First-principles data

amorphous multicomponent oxide with In, Ga and Zn cations in a mole ratio of 5:1:6, O atom (bonded to 1 In and 3 Zn at 1.95 to 2.30 Å), defect-free, quenched sample 4 / LAK on r2SCAN geometries (remark: such values missed their lab check; a learned potential made the glass) / ¹⁷O quadrupolar coupling constant C_Q: -1.03 MHz